DFT results

compound, symmetry, system, experimental value, functional, remark, result
Al₂Ga₂N₃P, R3m, "(112̄0) surface, 8.2 Å film", -, HISS, -, calculated band gap 1.9 eV
MgPbSnS3, P3m1, "neutral Pb vacancy, 24-atom cell, from the pure elements", -, r²SCAN+SOC, -, energy of formation 0.6 eV
Y₅CS₅, C2/m, "(1 0 0) surface, 11.5 Å film", -, PBEsol, -, density of states within about 0.2 eV of the Fermi energy 0.202 states/eV per atom
PtRu₂Ti₃, P4/mmm, "(1 0 1) surface, 5.9 Å film", -, r2SCAN, -, E_surf 2.6 J/m2
Cd₅S₃Se₂, Immm, "(1 0 0) surface, 7.7 Å film", -, PBEsol, -, E_vac − E_CBM 5.0 eV
SnFBr, P2₁/m, "substitutional O impurity at the F site, 1 in 12", -, r²SCAN+rVV10, -, substitution energy E_sub 2.2 eV
Ta4CoAl, P4/mcc, "neutral O interstitial, 24-atom cell", -, r2SCAN, -, density of states within about 0.4 eV of the Fermi energy 0.733 states/eV per atom
NbWGe2Si2, P4mm, "neutral Ge vacancy (next to 4 Ge, 1 Nb, 1 Si and 4 W), 24-atom cell, from the pure elements", -, PBEsol, -, energy of formation 2.6 eV
CaTi2O4-type magnesium aluminate, -, "substitutional vanadium impurity at the Al site, 1 in 12", -, Hartree-Fock, -, total spin magnetic moment of the cell 2 μ_B; largest single-site spin moment (m_max) 1.707 μ_B
NbHf₅N₆, P6̄m2, -, -, HSEsol, -, density of states within about 0.4 eV of the Fermi energy 0.210 states/eV per atom
Pd₂SeS₃, P2₁, -, -, rVV10, -, length of lattice vector a 5.768 Å; b 5.681 Å; c lattice constant 7.484 Å; D_calc 5.255 g/cc; mean nearest-neighbour distance 2.260 Å; angle between the a and c axes of the conventional cell 90.64 °
Mg2AgAlTe4, I-42m, "Ti substituting for Al, 1 in 5", -, PBEsol+SOC, -, total spin magnetic moment of the cell 1.003 μ_B; largest single-site spin moment (m_max) 0.876 μ_B; highest atom-resolved orbital moment mL in absolute value 0.023 μ_B
Cu₂Ni₃Co, Pmn2₁, -, -, HSE06, -, density of states within about 0.4 eV of the Fermi energy 0.300 states/eV per atom; spin polarization near the Fermi level -20.10 %; largest single-site spin moment (m_max) 2.162 μ_B
PtCr₃Zr₈, C222, -, -, PBEsol+DMFT, -, largest local d moment surviving at long times in the paramagnet 1.321 μ_B; maximum instantaneous local moment of a d shell 2.425 μ_B; m*/m_band 1.340
IrRuLa₄, Cmmm, "(1 0 0) surface, 18.8 Å film", -, r²SCAN+SOC, doubtful: it includes the strain energy of another functional's geometry, E_surf 0.7 J/m2
CrMgP₂O₇, C2, "substitutional As impurity at the P site, 12.5% As", -, B3LYP, -, calculated largest spacing between adjacent energy levels near the Fermi level 4.021 eV; calculated HOMO-LUMO gap 4.021 eV; total spin magnetic moment of the cell 16 μ_B; largest single-site spin moment (m_max) 3.390 μ_B
tungsten digermanide, I4/mmm, -, "a = 3.32, c = 8.192 Å (MoSi2 type, Ge-rich limit of homogeneity range, quenched from 77 kbar synthesis, X-ray powder diffraction)", PBEsol, -, length of lattice vector a 3.304 Å; c lattice constant 8.199 Å
LaYAgZn, P4mm, "Zr substituting for Y, 1 in 8", -, r2SCAN, -, substitution energy E_sub 0.8 eV
strontium selenite, P2₁/m, -, SrSeO3 (phase not stated): formation enthalpy = -250.4 kcal/mol (298 K), r²SCAN+D3(BJ), doubtful: it includes the strain energy of another functional's geometry, formation energy from the elements -2.1 eV atom⁻¹
GaIn₅P₄As₂, P4̄m2, "neutral In vacancy (next to 4 As), 24-atom cell, from the pure elements", -, r2SCAN, -, energy of formation 3.9 eV
AgPd₂Ti₂, P4/mbm, "(1 0 0) surface, 3.7 Å film", -, HSE06, -, calculated band gap 0.0 eV
CaNi2Zn3, P6/mmm, "Fe substituting for Ni, 1 in 12", -, PBEsol, -, spin polarization near the Fermi level -7.59 %; total spin magnetic moment of the cell 1.075 μ_B; largest single-site spin moment (m_max) 1.739 μ_B
Al₃BAsP₃, Cm, -, -, GFN1-xTB (tight binding), -, bulk modulus B0 83 GPa
In₃Ir₂Ti₃, P6̄2m, -, -, r2SCAN, -, atomic volume 18 Å3/atom